Calculated properties

1. orthorhombic Ti2ZrNbGe2Si6 (space group C222), +1.6% biaxial strain in the (010) plane: r2SCAN meta-GGA density of states within about 0.4 eV of the Fermi level 0.284 states/eV per atom, mean in-plane stress, positive in tension 4.484 GPa
2. monoclinic NbW3Se5Te3 (space group Cm), +1% biaxial strain in the (100) plane: PBE+D3(BJ) (remark: doubtful) density of states within about 0.4 eV of the Fermi level 0.297 states/eV per atom
3. cubic Fe3O4 (space group Fd-3m), +1.6% biaxial strain in the (110) plane: TPSS (remark: not the ground state) density of states within about 0.4 eV of the Fermi level 0.688 states/eV per atom, spin polarisation near the Fermi level -95.82 %, largest spin moment on one atom 3.504 μB [experiment: unstrained Fe3O4 (Fd-3m): ordered moment 4 μB (powder, for Fe, 298 K, A (tetrahedral) site, room temperature uncertain)]
4. monoclinic WTi3O8 (space group C2/m), +2.25% biaxial strain in the (010) plane: DFT (PBE) density of states within about 0.4 eV of the Fermi level 0.467 states/eV per atom, spin polarisation near the Fermi level 23.78 %, largest spin moment on one atom 0.362 μB, energy relative to the unstrained cell 11.54 meV/atom, mean in-plane stress, positive in tension 7.538 GPa
5. spinel CuGa2O4: LDA+U density of states within about 0.4 eV of the Fermi level 0.412 states/eV per atom, spin polarisation near the Fermi level -87.95 %, largest spin moment on one atom 0.556 μB
6. HfTaWC3 (space group C2/c): optB88-vdW density of states within about 0.4 eV of the Fermi level 0.356 states/eV per atom
7. orthorhombic Ir3CuAl12 (space group Pmm2), at 10 GPa: r²SCAN+rVV10 density of states within about 0.4 eV of the Fermi level 0.216 states/eV per atom
8. orthorhombic WTi3Te8 (space group Imm2): rev-vdW-DF2 density of states within about 0.4 eV of the Fermi level 0.709 states/eV per atom